DFT results

* PbVO3 (P4mm): r2SCAN+U magnetization M 0.0 Bohr magnetons per atom
* Ti3Pd3Si2As (P-62m, hexagonal): r2SCAN volumetric mass density 7.24 g/cm^3, energy above the convex hull of competing phases 55 meV atom⁻¹, cohesive energy (E_coh) 5.10 eV per atom, DOS at E_F 0.44 per eV per atom
* V2Bi (I4/mmm): r2SCAN ΔH_f 0.0 eV per atom
* ZnBe2O3 (Cmc21, orthorhombic): r2SCAN electronic contribution to the dielectric constant from r2SCAN 3.36